Calculated properties

ωB97M-V//r²SCAN+rVV10 predicts that ZrCl4 adsorbed on a full inhibitor layer of butanethiol (bound by BuSH + OH* → C4H9S* + H2O; 3.3 per nm²), less one molecule per cell, on amorphous HfO2 with 6.7 OH per nm² (1.19 nm² cell) (remark: not checked against measurements; one patch of a glass that a learned potential made) has a molecular adsorption energy, E(surface + molecule) − E(surface) − E(molecule) of -1.82 eV.